Computed values

crystal	system	functional	remark	initial-state contribution to the O 1s binding energy shift from the average over O atoms in the defect-free film [eV]	O 1s binding energy shift without final-state effects, relative to the same atom in the absence of the defect [eV]
amorphous InGaZnO4 quenched at 270 K/ps	O atom (bonded to 3 Ga; 2.79 Å from the defect) at an O vacancy holding one H (charge -1; as H on metal; the missing O was bonded to 1 In, 1 Ga and 2 Zn; nearest metals Ga at 1.9 Å, Zn at 2.4 Å, Zn at 2.5 Å, In at 2.9 Å and Ga at 3.4 Å)	r²SCAN	not checked against measurements; a learned potential made the glass; it may ionize in a larger cell; metals trap two of the electrons, and in HSE06 such forms are almost never as stable as charge +1; without the cell's charged background, about 0.2 eV higher per unit of positive charge; with the core hole its sign may differ	0.67	-0.09